First-principles data

Within r²SCAN+rVV10, the β-Si₃N₄(0001) surface bearing 6.0 OH and 6.0 NH per nm², with 5.3 HF per nm² adsorbed (1.50 nm² supercell) (remark: a rebuilt layer, which a real surface needn't reach; the starting surface has a lower form) is found to have a mean Bader charge before the modification, lifted surface N bonded to 1 H of the added atoms of -2.01 e, a mean q_Bader(N) after modification, lifted surface N bonded to 1 added H atoms of -1.63 e, an average length of the intact N–Si back bonds before surface modification (lifted surface N bonded to 1 added H) of 1.716 Å and an average length of the remaining back bonds to Si on the modified surface, for lifted surface N binding 1 added H of 1.680 Å. H-covered Ru(101̄0) at a coverage of 4.4 H atoms/nm², starting from the clean surface (0.92 nm² supercell) was studied in r²SCAN+rVV10 (remark: its electronic state is in doubt; r2SCAN+rVV10's magnetism here may be an artefact), where its mean Bader charge before modification of surface Ru bonded to 1 H of the added atoms equals -0.04 e, its Q_Bader (mean, after modification) of surface Ru bonded to 1 added H equals 0.07 e, its average initial length of the Ru–Ru back bonds left unbroken by the modification, for surface Ru atoms that bond to 1 added H equals 2.627 Å and its average backbond length to Ru after the modification for surface Ru bound to 1 of the added H (intact backbonds only) equals 2.641 Å.